Computed values

formula & symmetry & case & method & remark & result & experimental value \\
\hline
zinc-blende ZnS & - & uniaxial strain ε = +1% along [110] & HSE06@PBE & - & computed E$_{gap}$ 3.10 eV & unstrained ZnS (sphalerite, F-43m): band gap 3.6 eV (at Γ) \\
HfSnS2Te2 & - & sheet, -1.5% uniaxial strain in its plane, at right angles to a shortest lattice vector & PBEsol & doubtful & E$_{vac}$ − E$_{F}$ 5.35 eV & - \\
chromium aluminum hafnium nitride (CrAlHfN$_{3}$) & I4mm & - & SCAN & doubtful: the cell isn't fully relaxed & V/N 9.6 Å³ per atom & - \\
magnesium manganese sulfide (MgMn$_{4}$S$_{6}$) & R-3 & - & r2SCAN & - & N(E) within ~0.4 eV of E$_{F}$ 0.485 states/eV per atom; DOS spin polarization near E$_{F}$ -11.26 %; largest on-site spin moment 3.822 μB & - \\
Si$_{2}$GeSn & R3m & uniaxial strain ε = -1% along [11-20] & LDA & - & V/N 23.3 Å³ per atom & - \\
CdZnSSe & P3m1 & - & MACE-MPA-0 (machine-learned potential) & - & enthalpy of formation -0.65 eV/atom & - \\
ZrV$_{5}$CN$_{5}$ & P3m1 & -1% (0001) biaxial strain & AM05 & - & N(E) within ~0.4 eV of E$_{F}$ 0.441 states/eV per atom & - \\
YScAl2N4 & Pmm2 & - & PBEsol & doubtful & mean high-frequency relative permittivity 8.293; long-wavelength refractive index n$_{∞}$ averaged over polarisation directions 2.880 & - \\